[DFT (r2SCAN)] Zn2Sn2As3N in C2, at 300 K: wavenumber below which vibrational modes carry 50% of the heat current = 41 1/cm, wavenumber below which vibrational modes carry 90% of the heat current = 93 1/cm
[DFT (r2SCAN)] KAlF4 (potassium aluminum fluoride) in P2_1/m, no. 11, 300 K: wavenumber below which vibrational modes carry 50% of the heat current = 116 1/cm, wavenumber below which vibrational modes carry 90% of the heat current = 483 1/cm
[r2SCAN+U+rVV10] CrBr3 in R-3, at 300 K: wavenumber below which vibrational modes carry 50% of the heat current = 44 1/cm, wavenumber below which vibrational modes carry 90% of the heat current = 114 1/cm
[r2SCAN+rVV10] BaSr3Bi2O in I4mm, at 300 K: wavenumber below which vibrational modes carry 50% of the heat current = 41 1/cm, wavenumber below which vibrational modes carry 90% of the heat current = 114 1/cm